{"formula": "Ni5Al3", "sg": "Cmmm", "case": "0.2 at.% excess Ni, with the a axis shorter than b", "xc": "r2SCAN + dilute-defect thermodynamics", "remark": "this method missed its lab check on diffusion in compounds; a lower path may exist", "effective activation energy at 300 °C of diffusion by the Al vacancy, formation plus migration (along a) [eV]": 3.75, "effective activation energy at 300 °C of diffusion by the Al antisite-vacancy pair, formation plus migration (along a) [eV]": 4.39, "effective activation energy at 300 °C of diffusion by the divacancy, formation plus migration (along a) [eV]": 3.97, "effective activation energy at 300 °C of diffusion by the Al interstitial, formation plus migration (along a) [eV]": 5.42}
{"formula": "Mg-substituted polar orthorhombic Hf0.5Zr0.5O2 with Mg on 3.12% of cation sites and 1.56% of the O sites vacant to compensate it", "case": "(111) film, -3% biaxial strain, Zr16Hf15MgO63 SQS cell, single domain, axis 1 = long axis, axis 3 ∥ P (fluorite reference)", "xc": "DFT-LDA", "remark": "not checked against measurements", "piezoelectric constant e33 [C/m²]": -2.52, "piezoelectric constant e31 [C/m²]": -0.66, "piezoelectric constant e32 [C/m²]": -1.84, "piezoelectric constant e15 [C/m²]": -0.07, "piezoelectric constant e24 [C/m²]": 0.84}
{"formula": "CH3-terminated amorphous SiO2 (4.1 Si-CH3 nm⁻²)", "case": "Cl atom (bonded to Ta; Cl-Ta 2.31 Å; one of 4 alike) of intact adsorbed TaCl5, adsorption density 0.69 nm⁻²", "xc": "PBEsol ΔSCF on r2SCAN+rVV10 geometries", "remark": "its lab check passed, but had no case like this; one small patch, and a learned potential made the glass", "core-level Cl 2p3/2 binding energy (from the vacuum level of the adsorbate-free surface, calibrated to one measured line) [eV]": 204.11}
{"formula": "zinc blende ZnO with Ti on 2.08% of the cation sites and compensating vacancies on 2.08% of the cation sites", "case": "stress-free, one quasi-random Zn46TiO48 cell", "xc": "r2SCAN+rVV10", "remark": "not checked against measurements", "lattice constant a [Å]": 4.542}
{"formula": "adsorbed atomic F on substrate-free monolayer WS2", "case": "0.72/nm² coverage", "xc": "r2SCAN+rVV10", "deformation energy of the surface [eV]": 0.02, "interaction energy of the deformed adsorbate and surface [eV]": -1.34, "nonlocal dispersion term of the adsorption energy [eV]": -0.07, "zero-point energy change on adsorption [eV]": 0.03, "highest harmonic wavenumber of the adsorbate [cm-1]": 409}
{"formula": "hydroxylated monoclinic ZrO2(-111), with 4.5 bridging OH per nm²", "case": "reaction C2H5O* → C2H4 + O* + H* at a full inhibitor layer of ethanol (bound by EtOH + OH* → C2H5O* + H2O; 4.5 per nm²), 1.33 nm² cell", "xc": "transition-state theory on ωB97M-V//r2SCAN+rVV10", "remark": "r2SCAN+rVV10 missed its lab check on layers' densities and losses", "log10 of the net rate per site in s⁻¹, ignoring competing reactions (150 °C)": -7.7, "log10 of the net rate per site in s⁻¹, ignoring competing reactions (250 °C)": -3.8, "log10 of the net rate per site in s⁻¹, ignoring competing reactions (350 °C)": -1.1, "log10 of the net rate per site in s⁻¹, ignoring competing reactions (450 °C)": 0.8}
{"formula": "the reaction Al(CH3)Cl2* → Al(CH3)Cl* + Cl* on Rh(211)", "xc": "rev-vdW-DF2", "Al-Cl distance in the transition state (breaking bond) [Å]": 2.59, "magnitude of the transition state's imaginary frequency (rigid slab) [cm-1]": 84, "net Bader charge on the adsorbate in the transition state [e]": 0.51, "zero-point correction to the forward barrier [eV]": -0.01}
{"formula": "dissociation of adsorbed BH2N(CH3)2 into adsorbed BHN(CH3)2 and H on Mo(110)", "xc": "rev-vdW-DF2", "B-H distance in the transition state (breaking bond) [Å]": 2.03, "magnitude of the transition state's imaginary frequency (rigid slab) [cm-1]": 710, "net Bader charge on the adsorbate in the transition state [e]": -0.76, "zero-point correction to the forward barrier [eV]": -0.13}
{"formula": "gas-phase abstraction SiH(N(CH3)2)3 + OH → Si(N(CH3)2)3 + H2O", "xc": "transition-state theory with Eckart tunneling on ωB97M-V//ωB97X-D3(BJ)", "remark": "overstated, as the saddle lies below the reactants", "log10 of the reaction probability per collision (100 °C, high-pressure limit)": -2.1, "log10 of the reaction probability per collision (200 °C, high-pressure limit)": -2.5, "log10 of the reaction probability per collision (300 °C, high-pressure limit)": -2.7, "log10 of the reaction probability per collision (400 °C, high-pressure limit)": -2.8}
{"formula": "conversion of [Si(OH)4] to [Si(C2H2O3)(OH)2(H2O)] in water with uptake of C2H4O3 and release of H2O", "case": "ligand, in any protonation state: glycolate", "xc": "ωB97M-V/SMD//B3LYP-D4 with 12 explicit outer waters", "remark": "not checked against measurements, and ωB97M-V/SMD's mean absolute error on binding constants is 1.8 log units", "log10 of the equilibrium constant at 25 °C": -0.1, "standard Gibbs energy of reaction at 25 °C [kJ/mol]": 0.8}
{"formula": "Ta(NH)I4(ads) → TaNI4(ads) + H(ads) on ε-TaN(10-11) (N termination)", "xc": "harmonic transition-state theory on RPBE//rev-vdW-DF2", "remark": "only an estimate, as no saddle converged; further bonds break past the saddle", "log10 of the forward rate constant in s⁻¹ (200 °C)": 6.7, "log10 of the forward rate constant in s⁻¹ (300 °C)": 7.8, "log10 of the forward rate constant in s⁻¹ (400 °C)": 8.7, "log10 of the backward rate constant in s⁻¹ (300 °C, per site at unit coverages)": -0.7}
{"formula": "gas-phase dissociative ionization e⁻ + GaMeBr → GaMe + Br⁺ + 2 e⁻", "xc": "ωB97M-V//ωB97X-D3(BJ)", "remark": "not checked against measurements", "thermochemical threshold energy at 0 K [eV]": 13.96}
{"formula": "TiOsSi", "sg": "Ima2", "case": "r2SCAN structure, axes c < a < b", "xc": "LAK + Boltzmann transport with a constant mean free path", "remark": "the same calculation in r2SCAN missed its lab check; a component's sign depends on the scattering that is assumed; so anisotropic that a polycrystal's value can lie far from the mean", "ordinary weak-field Hall coefficient at 295 K (negative if electron-like) (field along a) [×10⁻¹⁰ m³/C]": 0.397, "ordinary weak-field Hall coefficient at 295 K (negative if electron-like) (field along b) [×10⁻¹⁰ m³/C]": 5.57, "ordinary weak-field Hall coefficient at 295 K (negative if electron-like) (field along c) [×10⁻¹⁰ m³/C]": -10.1, "ordinary weak-field Hall coefficient at 295 K (negative if electron-like) (averaged over directions) [×10⁻¹⁰ m³/C]": -1.39}
{"formula": "interstitial H near the interface of monoclinic HfO2(001) on amorphous SiO2", "case": "1.6 Å into the amorphous SiO2 from interface 1, bonded to 1 O at charge +1, bonded to 1 Si at charge -1", "xc": "HISS", "remark": "one site in one model; shallow levels aren't counted; includes a wider rearrangement of the stack", "stable charge with the Fermi level at the VBM of monoclinic HfO2 [e]": 1, "stable charge with the Fermi level at the CBM of monoclinic HfO2 [e]": -1}
{"formula": "gaseous TiMe", "case": "name: methyltitanium", "xc": "ωB97M-V//ωB97X-D3(BJ)", "remark": "not checked against measurements", "vertical ionization energy [eV]": 6.29, "adiabatic ionization energy [eV]": 6.26, "vertical electron affinity [eV]": 0.71, "adiabatic electron affinity [eV]": 0.74, "anion vertical detachment energy [eV]": 0.75}
{"formula": "elemental tantalum", "sg": "Im-3m, no. 229", "case": "impurity-diffusion jump of one hafnium atom into a neighboring tantalum vacancy, jump vector (0.5, 0.5, 0.5) in fractional coordinates, jump length 2.86 Å", "xc": "DFT (PBEsol)", "remark": "not checked against measurements", "energy barrier [eV]": 0.51}
{"formula": "amorphous In-Ga oxide (In:Ga = 2:1)", "case": "O atom (bonded to 3 In and 1 Ga; 3.28 Å from the defect) at an O vacancy holding one H (charge -1; as H on metal; the missing O was bonded to 2 In and 1 Ga; nearest metals In at 1.4 Å, In at 1.9 Å, Ga at 2.2 Å, In at 3.4 Å and In at 3.4 Å)", "xc": "r2SCAN meta-GGA", "remark": "not checked against measurements; a learned potential made the glass; metals trap two of the electrons, and in HSE06 such forms are almost never as stable as charge +1; without the cell's charged background, about 0.2 eV higher per unit of positive charge; with the core hole its sign may differ", "initial-state O 1s binding-energy shift (relative to its element's mean in the defect-free film) [eV]": 0.13, "initial-state O 1s binding-energy shift (relative to the same atom without the defect) [eV]": -0.11}
{"formula": "amorphous GaZnO_x (Ga/Zn = 1/1)", "case": "O atom (bonded to 2 Ga and 1 Zn; 3.07 Å from the defect) at interstitial H (charge +1; as a hydroxyl; nearest metals Ga at 2.2 Å, Zn at 2.4 Å, Zn at 2.5 Å, Zn at 2.6 Å and Ga at 2.7 Å)", "xc": "LAK on r2SCAN geometries", "remark": "such values missed their lab check; a learned potential made the glass", "quadrupole coupling C_Q of ¹⁷O [MHz]": 4.95}
{"formula": "cerium-doped HfO2 in the polar Pca2_1 phase, Ce on 6.25% of cation sites", "case": "film orientation (111), +2% biaxial strain, Hf30Ce2O64 simulation cell, one quasi-random structure", "xc": "r2SCAN meta-GGA", "remark": "not checked against measurements", "mean static permittivity (at fixed strain)": 25.7, "static permittivity normal to the film (at fixed strain)": 23.9, "mean optical permittivity": 4.84, "static permittivity along the long axis a (at fixed strain)": 21.4, "static permittivity along b (at fixed strain)": 28.2, "static permittivity along the polar axis c (at fixed strain)": 27.4}
{"formula": "gas-phase dissociative electron attachment e⁻ + Zr(OEt) → Zr⁻ + OEt", "xc": "CCSD(T)//ωB97X-D3(BJ)", "remark": "not checked against measurements; an atom's spin-orbit lowering may be too small; a structure keeps a stray imaginary mode", "thermochemical threshold energy at 0 K [eV]": 4.64}
{"formula": "gaseous Al(O2CH)3⁻", "case": "doublet, rearranged, anion of: tris(formato)aluminium", "xc": "ωB97X-D3(BJ)", "remark": "the ion is at best metastable", "shortest Al-O distance [Å]": 1.781}
{"formula": "GaAs (F-43m) with a substitutional boron concentration of 1.4×10²¹ cm⁻³ (6.25% of the gallium sublattice)", "case": "non-SOC calculation, ordered array of neutral impurities, host at its undoped r2SCAN lattice constants", "xc": "LAK on r2SCAN geometries", "remark": "not checked against measurements", "shift of the valence band edge on doping (aligned at the host's cores) [eV]": 0.002, "spectral weight kept by the valence band edge [%]": 96, "share of the valence band edge on B [%]": 1.0, "shift of the conduction band edge on doping (aligned at the host's cores) [eV]": -0.180, "spectral weight kept by the conduction band edge [%]": 94, "share of the conduction band edge on B [%]": 4.4}
{"formula": "hydrogenated amorphous carbon (a-C:H) with 36% H (modelled as C96H54)", "case": "one NH3 molecule, at one cell's bottleneck, in a ring of 26 C atoms, centred 1.48 Å from the nearest atom of the undisturbed glass, closest contact N to H 1.78 Å", "xc": "r2SCAN on r2SCAN+rVV10 geometries", "remark": "not checked against measurements; the glass is a bond-switching model; for the intact gas, which may also react with the glass", "barrier to permeation (highest point of the easiest path through the glass, relative to the free gas) [eV]": 2.63, "barrier to diffusion (highest point of the easiest path through the glass, relative to the lowest site) [eV]": 2.85}
{"formula": "SiHMe3 adsorbed on bare AlN(10-10)", "case": "coverage 1.08 per nm², reacted: split into SiC2H7 (on Al and N) and CH3 (on Al), 1 Si-C bond opened", "xc": "r2SCAN+rVV10", "remark": "not checked against measurements; other products may be lower", "reactive adsorption energy from the gas (negative if exothermic) [eV]": -2.80}
{"formula": "elementary step cyclo[C(CCH3)CCCHCH]* → cyclo[C(CCH2)CCCHCH]* + H* on the Ni/Si-terminated NiSi(111) surface", "xc": "RPBE//rev-vdW-DF2", "activation barrier from the adsorbed reactant [eV]": 1.06}
{"formula": "pristine Cu(111)", "case": "reaction Hf(NMe2)4 → Hf(NMe2)3* + NMe2* (Hf(NMe2)4 = tetrakis(dimethylamido)hafnium) at a full inhibitor layer of ethanethiol (bound by EtSH → C2H5S* + ½ H2; 6.1 per nm²), less one molecule per cell,, lateral cell area: 1.48 nm²", "xc": "r2SCAN+rVV10", "remark": "not checked against measurements; from a constrained structure, not a true saddle", "transition-state energy (relative to the separated reactants) [eV]": 1.73, "activation barrier (from the adsorbed state) [eV]": 2.51}
{"formula": "one N atom replacing one O atom in a-InGaZnO4", "case": "original O-site coordination: 1 Ga + 3 Zn at 1.92, 1.94, 1.99 and 2.06 Å, respectively", "xc": "HSE06 hybrid DFT", "remark": "a learned potential made the glass; not checked against measurements, and a related check on crystals missed; one site in one model", "reaction energy of filling the O vacancy (negative if favourable) (from ½N2, charge 0 when empty and -1 when filled, Fermi level at the conduction band minimum) [eV]": -0.42, "reaction energy of filling the O vacancy (negative if favourable) (from ½N2, charge +2 when empty and -1 when filled, Fermi level at the conduction band minimum) [eV]": -0.93}
{"formula": "α-AlF3(11-20) surface", "case": "reaction Al* + 3 F* + 2 SiCl4(g) → Al vacancy + AlFCl2(g) + 2 SiFCl3(g) at a top Al atom (originally bonded to 5 F), lateral cell area of 1.39 nm²", "xc": "RPBE//r2SCAN+rVV10", "remark": "r2SCAN+rVV10 missed its lab check on which materials etch", "overall reaction energy per atom removed [eV]": 1.71}
{"formula": "bare Co(0001) surface", "case": "surface Co atom (bonded to 9 Co, and to 2 C of the adsorbate; 0.1 Å above the adsorbate-free surface's top heavy atom; one of 2 alike) beside reacted thiophene (rearranged), adsorption density 1.19 nm⁻²", "xc": "r2SCAN on r2SCAN+rVV10 geometries", "remark": "other products may be lower", "Bader charge of Co (ground state) [e]": 0.16, "Bader charge of Co (with the core hole, counting its charge) [e]": 0.04, "local spin moment of Co (ground state) [μB]": 1.62, "local spin moment of Co (with the core hole) [μB]": 0.38}
{"formula": "AlH(CH3)2I adsorbed on Al-terminated Al3Ta(110)", "xc": "RPBE//rev-vdW-DF2", "remark": "the same calculation in rev-vdW-DF2 missed its lab check", "formation energy (against Al(s), CH4(g), HI(g) and H2(g)) [eV]": -0.45}
{"formula": "wurtzite ZnO with Mg on 16.7% of the cation sites", "case": "(0001) film at +2% biaxial strain, one quasi-random Zn40Mg8O48 cell, single domain", "xc": "r2SCAN+rVV10", "remark": "this method missed its lab check", "piezoelectric constant d33,f of a clamped film (along its normal) [pm/V]": 10.57}
{"formula": "C2H5* → C2H4* + H* on Al-terminated θ-CuAl2(001) with 10.9 O/nm² preadsorbed", "case": "simulation cell of 1.46 nm² in the surface plane", "xc": "rev-vdW-DF2", "remark": "not checked against measurements; the surface itself rearranges; an adsorbed state may be short-lived; the layer rearranges into a higher form than its reference, and a lower one may exist; the layer has a lower arrangement that the search missed; may include a further rebuilding of the surface", "reaction energy (each species adsorbed separately) [eV]": 0.79}